First-principles data

Ba2MgFe2B2P4O18 in P1 by r2SCAN+U => avg. Bader charge (Ba) 1.69 e, avg. Bader charge (Mg) 1.78 e, avg. Bader charge (Fe) 1.50 e, avg. Bader charge (B) 2.45 e, avg. Bader charge (P) 3.88 e, avg. Bader charge (O) -1.59 e
CuSr₂O₂Br in R-3m, #166 by r2SCAN => avg. Bader charge (Sr) 1.58 e, avg. Bader charge (Cu) 0.42 e, avg. Bader charge (O) -1.38 e, avg. Bader charge (Br) -0.82 e
FeCo2Ir in Fm-3m by r2SCAN => avg. Bader charge (Fe) 0.51 e, avg. Bader charge (Co) 0.23 e, avg. Bader charge (Ir) -0.98 e
C₁₀H₂₂CoN₄O₁₆P₄ in P-1, #2 by r2SCAN+U+rVV10 => avg. Bader charge (N) -1.35 e, avg. Bader charge (H) 0.41 e, avg. Bader charge (Co) 1.51 e, avg. Bader charge (C) 0.33 e, avg. Bader charge (P) 3.61 e, avg. Bader charge (O) -1.43 e
La5Sn3Se in P63/mcm by r2SCAN => avg. Bader charge (La) 1.38 e, avg. Bader charge (Sn) -1.86 e, avg. Bader charge (Se) -1.34 e
ScBaO₃ in Pm-3m, #221 by r2SCAN => avg. Bader charge (Ba) 1.59 e, avg. Bader charge (Sc) 2.08 e, avg. Bader charge (O) -1.22 e
Ca5LaIn6 in Cmmm by r2SCAN => avg. Bader charge (Ca) 1.31 e, avg. Bader charge (La) 1.21 e, avg. Bader charge (In) -1.29 e
Ba3MnN3 in P63/m by r2SCAN => avg. Bader charge (Ba) 1.23 e, avg. Bader charge (Mn) 0.96 e, avg. Bader charge (N) -1.50 e
CaP2 in P21/c by r2SCAN => avg. Bader charge (Ca) 1.47 e, avg. Bader charge (P) -0.73 e
IrAcF₇ in P2₁, #4 by r2SCAN => avg. Bader charge (Ac) 2.55 e, avg. Bader charge (Ir) 2.22 e, avg. Bader charge (F) -0.68 e
TiBiS₂ in P2/c, #13 by r2SCAN => avg. Bader charge (Bi) 0.42 e, avg. Bader charge (Ti) 1.76 e, avg. Bader charge (S) -1.09 e
Sn₃GaMg₂ in P4/mmm, #123 by r2SCAN => avg. Bader charge (Mg) 1.48 e, avg. Bader charge (Ga) -0.18 e, avg. Bader charge (Sn) -0.92 e